## amorphous SiO2 after drying, with 1.4 free OH/nm² and exposed, strained Si centers, O atom (in C2F3O2; bonded to C) of reacted CF3COOH (split into C2F3O2 (on Si) and H (on O)), adsorbed at an areal density of 0.69/nm²
r2SCAN ΔSCF on r2SCAN+rVV10 geometries results
remark: its lab check passed, but had no case like this; one small patch, and a learned potential made the glass; the surface is metastable, as it has a lower form; other products may be lower
O 1s binding energy (referenced to the vacuum level of the adsorbate-free surface, calibrated to one measured line): 538.85 eV
O 1s chemical shift referenced to the substrate's own O 1s line: 0.68 eV
initial-state term of ΔE_B(O 1s) relative to the substrate line: 0.50 eV
core-hole screening contribution to the O 1s BE shift relative to the substrate signal: 0.18 eV

## bare TiN(100) surface, reaction PhNMe2 → C8H10N* + H* (by C-H scission, on the surface's metal atoms; PhNMe2 = N,N-dimethylaniline), surface cell area 1.16 nm²
optB88-vdW//r2SCAN+rVV10 results
remark: not checked against measurements
energy change from isolated reactants to adsorbed products, surface annealed: -0.41 eV

## CsCl-type NiAl(110) / about 5 Å of melt-quenched TaN / CsCl-type NiAl(110) junction, mean of 3 small samples, listed from the bottom up, close-packed rows parallel
r2SCAN + Landauer transport results
remark: this method missed its lab check on sharp joins of pure metals; a learned potential made the glass; the film has reacted with the leads
area-specific resistance: 2.68 fΩ m²

## bare Ru(0001), reaction [C6H17N2Si]* + Hf(NEtMe)4 → NEtMe* + [C6H17N2Si]Hf(NEtMe)3* (Hf(NEtMe)4 = tetrakis(ethylmethylamido)hafnium) at a full inhibitor layer of bis(dimethylamino)dimethylsilane (bound by SiMe2(NMe2)2 → SiC6H17N2* + ½ H2; 1.9 per nm²), 1.57 nm² cell
optB88-vdW//r2SCAN+rVV10 results
remark: not checked against measurements; from a constrained structure, not a true saddle
TS energy relative to separated reactants: 2.22 eV
barrier height measured from the adsorbed state: 3.28 eV

## *SiBrCH3 → *SiCH3 + *Br over Mo(110)
harmonic transition-state theory on rev-vdW-DF2 results
remark: this method missed its lab check on barriers; no saddle, as the path falls straight to the products; a reactant or product has no intact minimum
log10(k_rev/s⁻¹) at 300 °C, per site at unit coverages: -2.8

## vacant O site in amorphous In–Ga oxide (In:Ga = 1:1), 180-atom supercell, sample 4, E_F at the CBM, referenced to ½O2
DFT-HSE06 results
remark: a learned potential made the glass; not checked against measurements
ΔE_f of the most stable configuration among the sites, q = 0: 2.04 eV

## SiF2I bound to the silicon-terminated (10-11) face of hexagonal-phase MoSi2
r2SCAN+rVV10//rev-vdW-DF2 results
remark: the same calculation in rev-vdW-DF2 missed its lab check
formation energy relative to HF(g), SiH4(g), HI(g) and H2(g): -4.41 eV

## amorphous HfO2 with a surface OH density of 6.7 nm⁻², N atom (bonded to 2 C and Si) of intact adsorbed SiMe2(NMe2)2, adsorbed at an areal density of 0.84/nm²
r2SCAN on r2SCAN+rVV10 geometries results
remark: one small patch, and a learned potential made the glass
N Bader charge (ground state): -1.57 e
q_Bader(N) with the core hole (hole charge included): -1.34 e
Bader electrons gained by the adsorbate upon core-hole creation (overestimates the charge transfer): 0.08

## reaction AlCl* + H* → Al* + HCl* on Al-terminated γ-TiAl(110)
RPBE//rev-vdW-DF2 results
E_a relative to separately adsorbed reactants: 2.63 eV

## OH(ads) on bare α-phase MoO3(010), adsorbed as the whole molecule, 0.77 per square nanometre
ωB97M-V//r2SCAN+rVV10 results
remark: not checked against measurements
adsorption energy (negative if bound): -0.25 eV

## cassiterite (SnO2), Al_Sn, charge 0, spin 1/2, about C2v symmetry, nucleus: Sn with 6 O at 2.06 to 2.09 Å, 4.86 Å from the atom with the most spin, mean of 4 alike
PBEsol on HSE06 geometries results
remark: the isotropic part lacks core polarization
a_iso(¹¹⁹Sn): 17.3 MHz
¹¹⁹Sn dipolar hyperfine coupling T (A∥ = a_iso + 2T): -0.28 MHz

## amorphous indium gallium zinc oxide with an atomic ratio of In:Ga:Zn = 3:1:2, O atom (bonded to 1 In, 1 Ga and 2 Zn at 1.88 to 2.35 Å), no defects, quench #7
r2SCAN with semicore states results
remark: such values missed their lab check; a learned potential made the glass
oxygen-17 quadrupolar coupling C_Q: 3.14 MHz